Simulation summary

Within r2SCAN with semicore states, an O atom (bonded to 2 In, 1 Ga and 1 Zn at 2.01 to 2.26 Å) in amorphous In-Ga-Zn-O (In:Ga:Zn = 2:1:2) (pristine structure from quench run 4) (remark: such values missed their lab check; a learned potential made the glass) is found to have a quadrupole coupling C_Q of ¹⁷O of 2.39 MHz.
A zinc-on-aluminum substitution in tetragonal copper dialuminide (CuAl₂) (space group I4/mcm) was studied in RPBE + defect scattering theory (remark: not checked against measurements), where its residual resistivity in the dilute limit (averaged over directions) equals 0.681 μΩ cm per at.%.
Within transition-state theory on optB88-vdW//r2SCAN+rVV10 (no better than guessing on published processes), the initial uptake of bis(ethylcyclopentadienyl)ruthenium after the inhibitor butanoic acid (100 Pa; a layer with a one-molecule gap in each cell wherever it stays) on bare Ru(0001) versus amorphous SiO2 with 4.1 OH per nm² (precursor at 10 Pa) (remark: r2SCAN+rVV10 missed its lab check on sticking probabilities; first steps on ideal surfaces, not a film's selectivity; one patch of a glass that a learned potential made; the slab has a lower form; this approach missed its lab check on selectivity; uptake on Ru(0001) is rough; uptake on SiO2 is rough) is found to have a log10 of the uptake rate on Ru(0001) over that on SiO2 (150 °C) of -5.3.
Within GGA-PBEsol, the band of the twist of NH2 bonded to Hf and Si (the higher in wavenumber of 2 such; one mode per cell) at the reacting site after the step N-H* + HfCl4 → N-HfCl3* + HCl on (101) facet of SiO₂ (α-cristobalite) terminated by NH₂ at an areal density of 4.9 nm⁻² (1.6 nm² supercell) (remark: such values missed their lab check in r2SCAN+rVV10; one of several forms of this termination; the product may have lower forms) is found to have a harmonic wavenumber of 981 cm-1.
the reaction CHNH2* → CHNH* + H* on Si-terminated tetragonal WSi2(112) was studied in optB88-vdW//rev-vdW-DF2 (remark: not checked against measurements; the surface itself rearranges), where its reaction energy (each species adsorbed separately) equals -0.35 eV.
gaseous PdOCl⁺ (triplet, cation of: chlorooxopalladium) was studied in ωB97M-V//ωB97X-D3(BJ) (remark: spin-contaminated), where its electronic energy of the quintet relative to the triplet equals 0.15 eV.
Within detailed balance with unit sticking on rev-vdW-DF2, AlI₃ adspecies on the Al termination of Al₃Ta(110) (remark: this method missed its lab check on binding energies) is found to have a log10 of the desorption rate constant in s⁻¹ (200 °C) of -10.4, a log10 of the desorption rate constant in s⁻¹ (300 °C) of -5.7 and a log10 of the desorption rate constant in s⁻¹ (400 °C) of -2.4.
Within r2SCAN ΔSCF, aluminum on the nitrogen site in wurtzite aluminum nitride (charge -2, atom: N with 4 Al at 1.83 to 1.94 Å, 3.3 Å from the defect) (remark: such values missed their lab check) is found to have a core-level N 1s binding-energy shift (relative to the perfect crystal) of -1.33 eV, an initial-state part of the N 1s shift (relative to the perfect crystal) of -1.17 eV and a final-state (screening) part of the N 1s shift (relative to the perfect crystal) of -0.16 eV.
dissociation of adsorbed Rh(CH₃C(O)CHC(CH₂)O)(CO)₂ into adsorbed Rh(CO)₂ and adsorbed CH₃C(O)CHC(CH₂)O on Rh(211) was studied in RPBE//rev-vdW-DF2 (remark: this method puts whole depositions too far uphill), where its reaction energy (each species adsorbed separately) equals -0.37 eV.
Within CCSD(T)//ωB97X-D3(BJ), the vapor-phase elimination of atomic H from SnHCl₃ to give SnCl₃ (remark: not checked against measurements) is found to have a bond dissociation energy at 0 K of 2.99 eV.
Within LAK on r2SCAN geometries, an O atom (bonded to 3 In and 1 Ga; 2.91 Å from the defect) at an O vacancy holding one H (charge -1; as H on metal; the missing O was bonded to 2 In and 1 Ga; nearest metals Zn at 1.7 Å, In at 2.0 Å, In at 2.5 Å, Zn at 3.0 Å and Ga at 3.5 Å) in a-InGaZnO₄ (cooling rate 270 K/ps) (remark: such values missed their lab check; a learned potential made the glass; it may ionize in a larger cell; metals trap two of the electrons, and in HSE06 such forms are almost never as stable as charge +1) is found to have a quadrupole coupling C_Q of ¹⁷O of 1.88 MHz.
Within r2SCAN+rVV10, ZnMe2 adsorbed on Si(100)-(2×1), with one Cl on each dimer atom (not dissociated, surface concentration 0.85E14 cm-2) (remark: not checked against measurements; at best metastable, as a reacted form is lower in r2SCAN+rVV10) is found to have an adsorption energy (negative if bound) of -0.30 eV.
Within ωB97M-V//ωB97X-D3(BJ), the gas-phase dissociation PdCp(NH2)⁻ (rearranged) → PdCp⁻ (rearranged) + NH2 (remark: not checked against measurements) is found to have a dissociation energy at 0 K of 2.51 eV.
Within r2SCAN+rVV10, tetragonal (P42/nmc) ZrO2 with Al on 6.25% of the cation sites, Ga on 6.25% of the cation sites and compensating vacancies on 3.12% of the O sites (stress-free, one quasi-random Zr28Al2Ga2O62 cell) (remark: the tetragonal cell is distorted, and is tetragonal only on average) is found to have a density of 5.852 g/cm³ and an effective polar phonon frequency of 270 cm-1.
Within HSE06 ΔSCF on r2SCAN geometries, a Ga atom (with a share of the trapped electrons; neighbours O at 1.96, 1.96 and 1.96 Å; nearest metal In at 2.67 Å; 1.53 Å from the defect) at an O vacancy holding one H (charge -1; as H on metal; the missing O was bonded to 1 In and 2 Ga; nearest metals Ga at 1.5 Å, In at 1.6 Å, Ga at 2.3 Å, Ga at 3.3 Å and Zn at 3.6 Å) in amorphous In-Ga-Zn-O (In:Ga:Zn = 1:4:1) (remark: not checked against measurements; a learned potential made the glass; metals trap two of the electrons, and in HSE06 such forms are almost never as stable as charge +1; without the cell's charged background, about 0.2 eV higher per unit of positive charge) is found to have a core-level Ga 2p binding-energy shift (relative to its element's mean in the defect-free film) of 0.20 eV.
the reaction (Cp)* → CHCHCHCHCH* on Si-terminated TaSi2(10-12) was studied in harmonic transition-state theory on rev-vdW-DF2 (remark: this method missed its lab check on barriers), where its log10 of the forward rate constant in s⁻¹ (200 °C) equals 1.7, its log10 of the forward rate constant in s⁻¹ (300 °C) equals 3.6, its log10 of the forward rate constant in s⁻¹ (400 °C) equals 4.9 and its log10 of the backward rate constant in s⁻¹ (300 °C) equals 1.7.
The reaction Cu(CO)* + I* → Cu vacancy + CuI(CO)(g) at a top Cu atom (originally bonded to 3 I) on CuI(110) (surface unit cell of 1.52 nm²) was studied in r2SCAN+rVV10 (remark: not checked against measurements; includes a rearrangement of the surface; the vacancy's form may be peculiar to r2SCAN+rVV10), where its desorption energy of the etch product equals 2.59 eV.
Within harmonic transition-state theory on RPBE//rev-vdW-DF2, the CH₃C(CH₂)N + O → CH₃C(CH)N + OH reaction with all species adsorbed on Mo(111) is found to have a log10 of the forward rate constant in s⁻¹ (200 °C, per site at unit coverages) of 5.3, a log10 of the forward rate constant in s⁻¹ (300 °C, per site at unit coverages) of 6.6, a log10 of the forward rate constant in s⁻¹ (400 °C, per site at unit coverages) of 7.6 and a log10 of the backward rate constant in s⁻¹ (300 °C, per site at unit coverages) of 4.4.
Within r2SCAN+rVV10, tetragonal (P42/nmc) ZrO₂:Ta,N with Ta at a cation-site fraction of 3.12% and N at an anion-site fraction of 1.56% (fully relaxed Zr₃₁TaO₆₃N supercell, one special quasi-random structure) is found to have an effective coordination number of N of 2.8 and a mean bond length of N of 2.052 Å.
Within r²SCAN, an O atom (neighbours Zn at 1.93 Å (which has 3 O), Zn at 1.97 Å (4 O), Zn at 1.98 Å (3 O), Zn at 2.07 Å (4 O); 6.03 Å from the defect) at an O vacancy holding one H (charge 0; as H on metal; the missing O was bonded to 1 In, 1 Ga and 2 Zn; nearest metals Zn at 1.9 Å, Ga at 2.0 Å, In at 2.1 Å, Zn at 2.3 Å and Zn at 3.4 Å) in amorphous In-Ga-Zn-O (In:Ga:Zn = 1:1:2) (remark: not checked against measurements; a learned potential made the glass; it may ionize in a larger cell; this form is never the stable one in HSE06) is found to have an isotropic ¹⁷O hyperfine coupling of -53.6 MHz, a principal ¹⁷O hyperfine value (smallest in size) of -45.8 MHz, a principal ¹⁷O hyperfine value (middle in size) of -46.0 MHz and a principal ¹⁷O hyperfine value (largest in size) of -68.9 MHz.
Within scalar-relativistic r2SCAN, an isolated neutral As–Xe atom pair (lowest state found, E(AB) − E(A) − E(B)) (remark: not checked against measurements) is found to have an interaction energy (2.2 Å apart) of 2.879 eV, an interaction energy (2.4 Å apart) of 1.826 eV, an interaction energy (2.6 Å apart) of 1.447 eV, an interaction energy (2.8 Å apart) of 0.804 eV, an interaction energy (3 Å apart) of 0.439 eV and an interaction energy (3.25 Å apart) of 0.196 eV.
Within PBE0-D3(BJ)//ωB97X-D3(BJ), the gas-phase ion-pair formation e⁻ + N2F2 → NF⁺ + NF⁻ + e⁻ (parent molecule: difluorodiazene) (remark: not checked against measurements) is found to have a thermochemical threshold energy at 0 K of 16.03 eV.
Within r²SCAN, an In atom (neighbours O at 2.17, 2.18, 2.18, 2.23, 2.25 and 2.27 Å; nearest metal In at 3.08 Å; 4.69 Å from the defect) at an O vacancy (charge +1; the missing O was bonded to 3 In; nearest metals In at 2.0 Å, In at 2.2 Å, In at 2.3 Å, In at 3.1 Å and In at 3.6 Å) in amorphous In-Ga-Zn oxide (In:Ga:Zn = 10:1:1) (remark: a learned potential made the glass; it may ionize in a larger cell; this form is never the stable one in HSE06) is found to have a net s spin on the atom (in its PAW sphere) of 0.005 electrons, a net p spin on the atom (in its PAW sphere) of 0.001 electrons and a net d spin on the atom (in its PAW sphere) of 0.000 electrons.
Ru adatom on free-standing graphene with a 21.8° tilt grain boundary of pentagon-heptagon pairs (as adsorbed) was studied in r2SCAN+rVV10, where its Bader charge of Ru equals 0.59 e, its Hirshfeld moment of Ru equals 1.99 μB, its net spin moment equals 2 μB and its shortest Ru-C distance equals 2.25 Å.
Within RPBE ΔSCF on r2SCAN+rVV10 geometries, an F atom (bonded to W; F-W 1.86 Å) of intact adsorbed WF6 on uncovered (0001) face of ruthenium (coverage 0.99 × 10¹⁴ cm⁻²) (remark: not checked against measurements) is found to have a core-level F 1s binding-energy shift (relative to F bonded to W in gaseous WF6, after adding the adsorbate-free surface's work function) of -4.38 eV.
Within r2SCAN+rVV10//rev-vdW-DF2, the reaction NO* → N* + O* on Cu(111) (remark: not checked against measurements) is found to have a reaction energy (each species adsorbed separately) of -0.57 eV.
the gas-phase ion-pair dissociation e⁻ + AsClBr₂ → AsBr₂⁺ + Cl⁻ + e⁻ was studied in ωB97M-V//ωB97X-D3(BJ) (remark: not checked against measurements), where its thermochemical threshold energy at 0 K equals 7.91 eV.
Within optB88-vdW//rev-vdW-DF2, Ni(CH₂CHCH₂)₂ dissociation into Ni(CH₂CHCH₂) and CH₂CHCH₂ on the Ni-terminated (100) surface of δ-Ni₂Si (lattice axes b < a < c) (remark: the same calculation in rev-vdW-DF2 missed its lab check) is found to have an activation barrier from the adsorbed reactant of 0.14 eV and an energy of the transition state relative to the gas-phase reactant of -2.57 eV.
O diffusion into the Si-terminated C54-TiSi₂(111) surface (axes a < b < c, 1.5 O atoms/nm², from its most stable site on the surface to that up to 2.15 Å deep) was studied in r2SCAN+rVV10 + harmonic transition-state theory on rescaled rev-vdW-DF2 geometries and vibrations (remark: not checked against measurements; the clean surface is partly reconstructed), where its log10 of the rate constant in s⁻¹ (200 °C) equals -8.3, its log10 of the rate constant in s⁻¹ (300 °C) equals -4.6 and its log10 of the rate constant in s⁻¹ (400 °C) equals -2.0.
Within PBEsol ΔSCF on HSE06 geometries, a Si atom (bonded to 3 O at 1.55 to 1.65 Å and 1 N at 1.78 Å; 1.1 Å into the amorphous SiO2 from the interface at the N face (000-1) of Al0.25Ga0.75N) in a stack of SiO2 on the polar faces of Al0.25Ga0.75N (remark: atoms' shifts narrowly missed their lab check; one small model of the interface; the frozen core made Si's shifts 12% too large in test molecules) is found to have a core-level Si 2p binding-energy shift (relative to the mean line inside the amorphous SiO2) of -0.71 eV, an initial-state part of the Si 2p shift (relative to the mean line inside the amorphous SiO2) of -0.15 eV and a final-state (screening) part of the Si 2p shift (relative to the mean line inside the amorphous SiO2) of -0.56 eV.
rock-salt tantalum monocarbide (space group Fm-3m) was studied in TASK (remark: not checked against measurements), where its Fermi surface area summed over both spins equals 43.8 Å⁻², its mean Fermi velocity equals 10.8 ×10⁵ m/s and its density of states at the Fermi level equals 0.282 states/(eV atom).
Within r²SCAN, Zn on Ga's site at the I2 stacking fault on (0001) in GaN (space group P63mc) (charge -1) is found to have a Bader charge of Zn (on the site nearest the fault plane) of 1.11 e, a distance from Zn to its nearest atom (on the site nearest the fault plane) of 2.015 Å, a Bader charge of Zn (far from the fault) of 1.12 e and a distance from Zn to its nearest atom (far from the fault) of 2.02 Å.